DFT results

| Formula | Symmetry | System | Functional | Computed largest energy gap near the Fermi level [eV] | Computed occupied-unoccupied gap [eV] |
|---|---|---|---|---|---|
| B2AlN3 | P3m1, #156 | B-site Si (SiB) (site 2 of 4), 25% Si-doped | DFT (PBEsol) | 2.601 | 0.000 |
| Ga2Al2AsP3 | Fmm2, #42 | Al-site Sn (SnAl), 1-in-8 replacement | DFT (PBEsol) | 1.207 | 0.000 |
| ordered Sc0.5Al0.5N | C2/m, #12 | +1% in-plane biaxial strain, (11-20)-oriented (pseudocubic {110}) | DFT (PBE) | 0.796 | 0.796 |
| Na2SeO4 | Fddd, #70 | - | HSEsol | 5.428 | 5.428 |